DFT results

transition-state theory on optB88-vdW//r2SCAN+rVV10 (no better than guessing on published processes) run on bare W(110) vs. a-Ta2O5 (4.7 OH/nm²), initial uptake of tetrakis(dimethylamido)hafnium with no inhibitor, P_prec = 10 Pa (remark: r2SCAN+rVV10 missed its lab check on sticking probabilities; first steps on ideal surfaces, not a film's selectivity; one patch of a glass that a learned potential made; the slab has a lower form; this approach missed its lab check on selectivity; uptake on Ta2O5 may be too high; uptake on W(110) may be too high) finished: log10 of the relative uptake rate on W(110) versus Ta2O5 at 150 °C = 0.0, log10 of the relative uptake rate on W(110) versus Ta2O5 at 250 °C = 0.0, log10 of the relative uptake rate on W(110) versus Ta2O5 at 350 °C = 0.0